Computed values

ωB97M-V/SMD//B3LYP-D4 predicts that the first reaction intermediate in the aqueous-phase scission of the Ge–Si linkage of Ge(SiH3)(OH)F–SiH3 (modelling SiGe) by F⁻ (3 further explicit waters, etchant at 1 mol/L, associative path; at this point: adduct) has a Ge-Si Wiberg bond order (bond to the leaving group) of 0.94, an intrinsic atomic orbital charge on the central Ge of 0.92 e and an intrinsic atomic orbital charge on the leaving Si of 0.42 e.
rev-vdW-DF2 predicts that the band of the bend of OH bonded to Ga and In (the 2nd highest in wavenumber of 4 such; one mode per cell) at the reacting site after the step O-H* + WF6 → O-WF5* + HF on amorphous InGaZnO4 with a surface OH density of 6.9 nm⁻² (1.2 nm² cell) (remark: such values missed their lab check in r2SCAN+rVV10; one small patch, and a learned potential made the glass; the product may have lower forms) has a harmonic wavenumber of 1007 cm-1.
r2SCAN meta-GGA gives H-decorated O vacancy near the interface of amorphous HfO2 on amorphous Al2O3 (5.0 Å into the amorphous Al2O3 from interface 1) (remark: one site in one model; shallow levels aren't counted; the passivant doesn't stay bonded at the defect; includes a wider rearrangement of the stack; its depth differs with its charge) a stable charge with the Fermi level at the VBM of amorphous HfO2 of 3 e and a stable charge with the Fermi level at the CBM of amorphous HfO2 of -1 e.
r2SCAN meta-GGA predicts that Si on Ge's site next to interstitial H in rutile GeO2 in P42/mnm (charge +1, Cs symmetry, atom: the defect's Si, with 6 O as neighbours) has a single-atom (Einstein) wavenumber (stiffest axis, with all other atoms held) of 568 cm-1, a single-atom (Einstein) wavenumber (middle axis, with all other atoms held) of 496 cm-1 and a single-atom (Einstein) wavenumber (softest axis, with all other atoms held) of 488 cm-1.
DD-PBE0 on HSE06 geometries predicts that In on Hf's site next to Nb on Hf's site in monoclinic HfO2 in P21/c (charge -1, spin 1/2, about C1 symmetry, nucleus: Hf with 7 O at 2.03 to 2.25 Å, 3.42 Å from the atom with the most spin) (remark: hardly checked against measurements for such a metal; the isotropic part lacks core polarization) has an isotropic ¹⁷⁷Hf hyperfine coupling a of 23.9 MHz and an axial ¹⁷⁷Hf hyperfine coupling b (A∥ = a + 2b) of 0.68 MHz.
HSE06 (relaxed in HSE06) gives the F_O defect in amorphous In2O3 (at an O site originally bonded to In at 2.12 Å, In at 2.13 Å, In at 2.26 Å, In at 2.36 Å) (remark: a learned potential made the glass; not checked against measurements; one site in one model) a Fermi level, counted upwards from the conduction band minimum, at which the ion takes two electrons and parts into a neutral O vacancy and a distant ion (charge +1) of 0.65 eV.
RPBE//r2SCAN+rVV10 gives the reaction Hf(acac)3* + Hacac(g) → Hf(acac)4* + H* (on O) at a top Hf atom (originally bonded to 6 O) on bare monoclinic HfO2(-111) (1.31 nm² cell) (remark: not checked against measurements; a state may be metastable; crowded by its periodic images) a reaction energy of the ligand's uptake of 0.53 eV.
r2SCAN with half a core hole predicts that an O atom (neighbours Zn at 1.93 Å (which has 4 O), Zn at 1.94 Å (4 O), Zn at 1.94 Å (4 O), In at 2.26 Å (6 O)) in In-Zn-O in the amorphous phase (In:Zn at. ratio 1:3) (defect-free, quenched sample 5, 1 eV broadening, energy scale calibrated to ZnO's measured peak) (remark: such values missed their lab check; a learned potential made the glass) has an onset of the O K-edge absorption (where the cross-section reaches 0.25 Mb) of 531.82 eV, a centroid of the O K-edge absorption (over 528 to 548 eV) of 539.04 eV, a peak energy of the O K-edge absorption (1st of 3 peaks) of 533.4 eV, a peak energy of the O K-edge absorption (2nd of 3 peaks) of 538.4 eV and a peak energy of the O K-edge absorption (3rd of 3 peaks) of 542.6 eV.
r2SCAN+rVV10 gives SiMe3(NMe2) adsorbed on bare diamond(100), with symmetric dimers (2×1) (coverage 0.99 per nm², intact) (remark: this method missed its lab check; a lower magnetic state wasn't used; at best metastable, as a reacted form is lower in r2SCAN+rVV10) an adsorption energy (negative if bound) of -0.63 eV.
RPBE-D3//r2SCAN+rVV10 gives SiH2(NHtBu)2 adsorbed on bare β-Si3N4(0001) (coverage 0.67 per nm², reacted: split into SiC8H19N2 (on N and Si), H (on Si) and 2 × H (on N), 1 Si-H and 2 N-H bonds opened) (remark: not checked against measurements; the surface is metastable, as it has a lower form; other products may be lower) a reactive adsorption energy from the gas (negative if exothermic) of -6.06 eV.
TASK on r2SCAN geometries predicts that BAs (F-43m) with C on 6.25% of the B sites (2.3×10²¹ cm⁻³) (periodic array of neutral dopants, at the undoped r2SCAN lattice, no spin-orbit coupling) (remark: the same calculation in HSE06 missed its lab check) has a computed change in the band gap on doping (between the host-like band edges) of -0.125 eV.
PBE0-D3(BJ)/SMD//B3LYP-D4 gives aqueous Hf–N bond scission via acid hydrolysis with H3O⁺ in a Hf(OH)3-NHHf(OH)3 cluster representing the oxidized surface of hafnium nitride (3 further explicit waters, etchant at 1 mol/L, hydrolysis) (remark: this method missed its lab check; includes the metal's uptake of water; the metal may hold too few waters; forms with a further bridge, which can be much lower, were left out) a Gibbs energy of the reactant complex relative to the separated reactants (25 °C) of -164.5 kJ/mol.
B3LYP-D4/C-PCM gives the intermediate in the aqueous cleavage of the Si-O bond of Si(CH2Cl)(CH3)2-OSiH3 (a cluster model of a silylated oxide or low-k film) by F⁻ (3 further explicit waters, etchant at 1 mol/L, associative path; at this point: adduct) a Si-O distance (bond to the leaving group) of 1.800 Å, a Si-F distance (new bond) of 1.934 Å and an angle between the new bond and the bond to the leaving group of 172 degrees.
optB86b-vdW on r2SCAN geometries gives an Y-on-Ti substitution in TiSi2 (titanium disilicide) in Cmcm (rich limits set by the pure elements or spontaneous vacancies, ignoring other compounds) (remark: not checked against measurements) a solution energy (Ti-rich, Y from bulk Y) of 1.00 eV and a solution energy (Si-rich, Y from bulk Y) of -0.69 eV.
r2SCAN meta-GGA predicts that a vacancy of Cu next to interstitial H in Cu2O in Pn-3m (charge 0, C3v symmetry, local vibrational mode: the highest of 5, mainly a stretch of O-H) (remark: may depend on the cell's size and k-points) has a harmonic wavenumber of 2469 cm-1, a harmonic wavenumber (D in place of the defect's H) of 1817 cm-1 and a harmonic wavenumber (¹⁸O in place of ¹⁶O at an O 1.03 Å from the defect's H) of 2458 cm-1.
harmonic transition-state theory on r2SCAN+rVV10//rev-vdW-DF2 gives the reaction CH3OH* → CH3* + OH* on Rh(111) precovered with 1.9 (MeCp) per nm² (1.57 nm² cell) (remark: the same calculation in rev-vdW-DF2 missed its lab check on clean surfaces' barriers; the slab's lower magnetic state isn't used) a log10 of the forward rate constant in s⁻¹ (200 °C) of -8.4, a log10 of the forward rate constant in s⁻¹ (300 °C) of -4.9, a log10 of the forward rate constant in s⁻¹ (400 °C) of -2.4, a log10 of the backward rate constant in s⁻¹ (300 °C, per site at unit coverages) of -7.6 and a log10 of the reaction probability per collision from the gas (300 °C, if the layer doesn't block it) of -14.9.
DFT (PBEsol) gives the band of the symmetric Mo-N stretch of NH bonded to two Mo and N (mixed with the skeletal bend at NH bonded to two Mo and N; one mode per cell) at the reacting site after the step N2H4 → NHNH2* + H* (N2H4 dissociates at a bond to H) on Mo(110)-(2×1)-O with O in threefold hollows at half-monolayer coverage (1.1 nm² cell) (remark: the product may have lower forms) a mean length of the stretching bonds of 2.131 Å.
LAK on r2SCAN geometries predicts that H_O-doped cubic SrTiO3 (Pm-3m) at 4.17% O-site occupancy (2.1×10^21 cm^-3) (periodic array of neutral dopants, at the undoped r2SCAN lattice, no spin-orbit coupling) (remark: the same calculation in HSE06 missed its lab check) has a computed change in the band gap on doping (between the host-like band edges) of 0.240 eV.
LAK on r2SCAN geometries predicts that a Ga atom (bonded to 4 O; 3.43 Å from the defect) at an O vacancy holding two H (charge 0; as two H on metals; the missing O was bonded to 1 Ga and 2 Zn; nearest metals Ga at 1.9 Å, Zn at 1.9 Å, Zn at 2.1 Å, Zn at 3.1 Å and Ga at 3.3 Å) in amorphous In-Ga-Zn oxide (In:Ga:Zn = 1:1:2) (remark: such values missed their lab check; a learned potential made the glass; the sign means little, as η is near 1) has a quadrupole coupling C_Q of ⁷¹Ga of -17.7 MHz.
DFT (PBEsol) gives O at the Σ5 [001] symmetric tilt grain boundary with (210) boundary plane in fcc Al (1.12 solute atoms per nm²) (remark: the same calculation in r2SCAN missed its lab check) a segregation energy from its most stable site in bulk Al (negative if bound) (most stable site) of -0.12 eV.
RPBE//rev-vdW-DF2 predicts that the reaction Si2H6* → SiH3SiH2* + H* on Si-terminated IrSi(011) (axes b < a < c) precovered with 4.4 PF3 per nm² (1.57 nm² cell) (remark: the saddle has no imaginary mode on a rigid slab; the reactant is unbound in this method, so this means little; the top lies below the separated reactants or products) has an activation barrier from the adsorbed reactant of 0.76 eV.
r2SCAN meta-GGA predicts that I-substituted ZnTe (F-43m, Te-site dopant fraction 6.25%, dopant concentration 1.1×10²¹ cm⁻³) (periodic array of neutral dopants, at the undoped r2SCAN+rVV10 lattice, no spin-orbit coupling) (remark: not checked against measurements) has a Fermi level above the conduction band edge (undoped host with as many electrons in rigid bands) of 0.693 eV and a density of states at the Fermi level (undoped host with as many electrons in rigid bands) of 7.2e+21 per eV per cm³.
binary-encounter-Bethe (BEB) theory on G0W0 levels//ωB97X-D3(BJ) predicts that gaseous Al(OMe)2 (name: dimethoxoaluminium) (remark: not checked against measurements) has an electron energy at the peak of the ionization cross section of 76 eV.
PBEsol ΔSCF on HSE06 geometries predicts that an Al atom (bonded to 4 O at 1.76 to 1.82 Å; 2.7 Å from the defect's centre; 3.1 Å into the amorphous Al2O3 from the interface) at an O vacancy (charge +2; 4.2 Å into the amorphous Al2O3 from the interface) in a stack of amorphous ZrO2 on amorphous Al2O3 (remark: atoms' shifts narrowly missed their lab check; one small model of the interface; includes a wider rearrangement of the stack; the frozen core made Al's shifts 12% off in test molecules) has a core-level Al 2p binding-energy shift (relative to the same atom without the defect) of 0.56 eV, an initial-state part of the Al 2p shift (relative to the same atom without the defect) of 0.53 eV and a final-state (screening) part of the Al 2p shift (relative to the same atom without the defect) of 0.03 eV.
LAK on r2SCAN geometries predicts that an O atom (bonded to 2 In and 1 Ga; 2.94 Å from the defect) at interstitial H (charge -1; as a hydroxyl; nearest metals Ga at 2.3 Å, Ga at 2.5 Å, In at 2.6 Å, Ga at 2.6 Å and In at 2.9 Å) in In-Ga-O in the amorphous phase (In:Ga at. ratio 1:1) (remark: such values missed their lab check; a learned potential made the glass; metals trap two of the electrons, and in HSE06 such forms are almost never as stable as charge +1; includes a lasting rearrangement of the glass) has a quadrupole coupling C_Q of ¹⁷O of 5.48 MHz.
r2SCAN meta-GGA predicts that an O vacancy defect complexed with a Si-on-Y substitution in cubic yttrium oxide in Ia-3 (charge +2, C1 symmetry, local vibrational mode: the highest of 4) has a share of the mode's kinetic energy (on the defect's Si) of 0.45, a share of the mode's kinetic energy (on an O 1.68 Å from the defect's Si, the higher in share of 2 such) of 0.25, a share of the mode's kinetic energy (on an O 1.69 Å from the defect's Si) of 0.17, a share of the mode's kinetic energy (on an O 1.68 Å from the defect's Si, the lower in share of 2 such) of 0.06 and an angle of the motion from a ⟨110⟩ direction (for the defect's Si) of 22 degrees.
r2SCAN on HSE06 geometries gives a Co-on-Ti substitution in rutile (titanium dioxide) (charge +2, spin 3/2, about Cs symmetry, nucleus: O with 3 Ti at 1.93 to 2.01 Å, 2.78 Å from the atom with the most spin) (remark: a lower, rearranged state exists; in a test radical the isotropic part was over 25% off the all-electron value) an isotropic ¹⁷O hyperfine coupling a of -3.58 MHz and an axial ¹⁷O hyperfine coupling b (A∥ = a + 2b) of 1.46 MHz.
HSE06 on r2SCAN geometries predicts that an O atom (bonded to 1 In and 2 Ga; 3.07 Å from the defect) at an O vacancy with two H 4.2 and 7.2 Å away (charge +2; as one H on metal and a hydroxyl; the missing O was bonded to 3 Ga; the metals nearest to the vacant site are Ga at 1.9 Å, Ga at 2.2 Å, Ga at 2.3 Å, Ga at 3.0 Å and Ga at 3.0 Å) in In-Ga-O in the amorphous phase (In:Ga at. ratio 1:5) (remark: such values missed their lab check; a learned potential made the glass) has a quadrupole coupling C_Q of ¹⁷O of 5.82 MHz.
LAK on r2SCAN geometries gives an O atom (bonded to 1 Ga and 2 Zn; 3.15 Å from the defect) at interstitial H (charge -1; as H on metal; nearest metals Zn at 1.7 Å, Ga at 1.8 Å, Ga at 2.7 Å, Zn at 2.8 Å and Zn at 3.0 Å) in Ga-Zn-O in the amorphous phase (Ga:Zn at. ratio 1:2) (remark: such values missed their lab check; a learned potential made the glass; usually not the lowest form at this charge; includes a lasting rearrangement of the glass) a quadrupole coupling C_Q of ¹⁷O of 5.02 MHz.
HSE06 hybrid DFT predicts that a Mo-on-Ga substitution in β-gallium oxide in C2/m (on the Ga site with 6 O neighbours at a mean 2.00 Å, net spin 1 μB at charge +2 and 2 μB at charge +1) (remark: the host also self-traps holes; such values missed their lab check) has an emission width at 0 K (hole capture at charge +1) of 0.53 eV.
PBEsol on rescaled r2SCAN geometries predicts that an added sulfur atom in amorphous MoN (in one cell, at the most stable site, with nearby atoms Mo 2.32, Mo 2.48, Mo 2.71, Mo 2.82 Å away, without zero-point energy) (remark: not checked against measurements; a most stable site has a host atom moved to another place, and a lower one may have been missed; a learned potential made the glass) has a solution energy at the most stable site (per atom, from triplet S2 gas) of -1.66 eV.
ωB97M-V/SMD//B3LYP-D4 with no outer waters gives [VOF(OH)(H2O)3] in aqueous solution (distorted octahedral, doublet) a HOMO energy of -9.467 eV, a LUMO energy (may be a diffuse state) of 0.588 eV, a continuum solvation energy of -173.5 kJ/mol and a dipole moment of 10.49 D.